First-principles data

[DFT-PBEsol] rock-salt GaTe (Fm-3m), (110) surface, 10.2 Å film: average DOS within approximately ±0.2 eV of the Fermi level = 0.441 states/eV per atom